We ran DFT (PBEsol) on monoclinic Sr9P5N [Cm] and found that its mean atomic volume is 29.6 Å3/atom. We ran DFT (PBEsol) on rhombohedral gallium aluminum nitride Ga3AlN4 [R3m] (uniaxially strained by +0.8% along [11-20]) and found that its mean atomic volume is 11.2 Å3/atom. We ran r2SCAN meta-GGA on tetragonal lanthanum platinum copper nitride La2PtCuN [P4/mmm] and found that its mean atomic volume is 20.1 Å3/atom. When tetragonal copper scandium aluminum telluride CuSc4AlTe8 [P-42m] is calculated with r2SCAN meta-GGA, the mean atomic volume is 35.5 Å3/atom. We ran r²SCAN+SOC on Ta2AlC MAX phase (under biaxial strain of +1.2% in the (10-10) plane) and found that its mean atomic volume is 14.5 Å3/atom. When cubic barium indium bismuth oxide Ba2InBiO6 [Fm-3m] is calculated with B1WC, the mean atomic volume is 14.8 Å3/atom. We ran DFT (PBEsol) on tetragonal magnesium copper silicide Mg4CuSi [I422] and found that its mean atomic volume is 18.3 Å3/atom. We ran HSE06 hybrid DFT on In2Al2P3Sb [R3m] (+1% biaxial strain in the (11-20) plane) and found that its mean atomic volume is 25.5 Å3/atom.